DFT results

Ba2PrSbO6 (space group R-3) / DFT (r2SCAN) / ΔEf -2.84 eV/atom
potassium tetraperoxotantalate (space group I-42m, No. 121), (310) surface plane / DFT (r2SCAN) (remark: may be polar) / surface energy σ 0.53 J/m²
Ti5Co6Cu (space group P-3m1, No. 164), (11-20) surface plane, slab: large / DFT (r2SCAN) / F adsorption energy (r2SCAN) -2.396 eV
V3Ni4As4 (space group Pm, No. 6) / DFT (r2SCAN) / cell volume per atom 14.0 A^3/atom